{"compound": "amorphous InGaZnO4 generated with a cooling rate of 270 K/ps", "system": "O atom (bonded to 3 In and 1 Ga; to 2 In and 1 Ga without the defect; 3.55 Å from the defect) at an O vacancy holding one H (charge -1; as H on metal; the missing O was bonded to 2 In and 2 Zn; nearest metals Zn at 1.9 Å, In at 2.0 Å, In at 2.5 Å, Zn at 2.8 Å and In at 3.5 Å)", "method": "r²SCAN", "remark": "such values missed their lab check; a learned potential made the glass; metals trap two of the electrons, and in HSE06 such forms are almost never as stable as charge +1; includes a lasting rearrangement of the glass; the sign means little, as η is near 1", "¹⁷O quadrupolar coupling constant C_Q [MHz]": -3.47, "asymmetry η_Q of the quadrupole coupling tensor": 0.93}